First-principles data

- Al2NiGeO6 (R3, No. 146), (10-17) surface: r²SCAN+U (remark: may be polar) surface formation energy 1.7 J m-2
- Pd2Ba3 (Pnnm, No. 58), (110) surface: r²SCAN surface formation energy 0.3 J m-2
- Mg2Ir5BeB2 (P4/mbm), (210) surface: r²SCAN surface formation energy 2.3 J m-2
- SnCuCsS3 (P4/mcc, No. 124), (101) surface: r²SCAN (remark: perhaps lowered by a distortion) surface formation energy 0.2 J m-2
- AlPtNb (Imma, No. 74), (211) surface: r²SCAN surface formation energy 2.3 J m-2
- SnOs2Zr3YBaS (P4/nmm, No. 129), (001) surface: r²SCAN surface formation energy 0.3 J m-2
- ZrCuRbS3 (Cmcm, No. 63), (011) surface: r²SCAN surface formation energy 0.5 J m-2
- KAg3GaTa3O12 (R-3), (13-41) surface: r²SCAN surface formation energy 1.0 J m-2
- GaTa (Cmcm, No. 63), (112) surface: r²SCAN surface formation energy 2.1 J m-2
- InZnHgLiSe2S2 (P1, No. 1), (201) surface: r²SCAN+rVV10 surface formation energy 0.6 J m-2
- Zn3Au6Cu6Pd (P4/mmm, No. 123), (001) surface: r²SCAN surface formation energy 0.9 J m-2
- XeF8Te (R-3, No. 148), (3-2-12) surface: r²SCAN+rVV10 surface formation energy 0.1 J m-2
- Hf3GaGd2N3 (C2/m, No. 12), (10-1) surface: r²SCAN surface formation energy 2.0 J m-2
- ReScC2 (R3m, No. 160), (02-21) surface: r²SCAN surface formation energy 2.8 J m-2
- Ca3SiO (R-3m, No. 166), (01-12) surface: r²SCAN surface formation energy 1.0 J m-2
- SnHgCu2TeSe3 (Cm, No. 8), (20-1) surface: r²SCAN+rVV10 surface formation energy 0.5 J m-2
- alpha-CuV2O6 (P-1), (01-1) surface: r²SCAN+U+rVV10 surface formation energy 0.7 J m-2
- In31NbSe32 (R3m), (01-12) surface: r²SCAN+rVV10 (remark: may be polar) surface formation energy 0.5 J m-2
- Ta6CN2 (P-31m, No. 162), (2-1-11) surface: r²SCAN surface formation energy 3.0 J m-2
- Ti2GeO6 (P-1, No. 2), (110) surface: r²SCAN surface formation energy 0.6 J m-2
- La3AgSb2Te2 (Cc), (041) surface: r²SCAN+rVV10 surface formation energy 0.9 J m-2
- NiCa2Si3 (P6/mmm, No. 191), (11-21) surface, NSP calculation: r²SCAN surface formation energy 1.2 J m-2
- La2Si2O7 (C2/m), (100) surface: r²SCAN surface formation energy 0.9 J m-2
- NbBiBa2O6 (R-3, No. 148), (10-14) surface: r²SCAN surface formation energy 0.6 J m-2
- Li2B6O9F2 (Cc), (010) surface: r²SCAN surface formation energy 1.2 J m-2
- Zn2CuO3 (Imm2, No. 44), (132) surface: r²SCAN surface formation energy 1.0 J m-2
- Y2SeS2 (Immm, No. 71), (010) surface: r²SCAN+rVV10 surface formation energy 0.6 J m-2
- ReAl11Ga12N24 (R3, No. 146), (11-20) surface: r²SCAN surface formation energy 2.0 J m-2
- ZrCu2Si2 (I4/mmm), (114) surface: r²SCAN surface formation energy 1.5 J m-2
- IrNiP6 (Pmmn, No. 59), (001) surface: r²SCAN surface formation energy 1.0 J m-2
- β-BaZn2As2 (I4/mmm), (001) surface: r²SCAN surface formation energy 0.5 J m-2
- BiNi4Ta (P4/nmm, No. 129), (001) surface, NSP calculation: r²SCAN surface formation energy 0.1 J m-2